Simulation summary

H-terminated Si(100)-(2×1) (one H per dimer atom), one impact of a neutral 50 eV Ar atom, polar angle 75° from the surface normal, flight line 1.98 Å from H 1.4 Å over the top and 1.01 Å from H 1.4 Å over the top, slab temperature 0 K, depth = distance below the highest host atom, negative if above | r²SCAN molecular dynamics (remark: one trajectory, not a mean) | depth z of the projectile 234 fs into the simulation -4.25 Å
bare W(110) surface, one impact of a neutral 75 eV Ar atom, normal incidence, aimed 0.1 Å from the center of the widest gap in the top layer, impact parameters 1.57 and 1.73 Å to two top-layer W atoms, slab temperature 0 K, depth measured from the topmost host atom (negative above it) | r²SCAN molecular dynamics (remark: one trajectory, not a mean) | depth z of the projectile 0.7 fs into the simulation -3.97 Å | depth z of the projectile 4.1 fs into the simulation -3.32 Å | depth z of the projectile 7.5 fs into the simulation -2.67 Å | depth z of the projectile 11 fs into the simulation -2.02 Å | depth z of the projectile 14.4 fs into the simulation -1.37 Å | depth z of the projectile 18.1 fs into the simulation -0.73 Å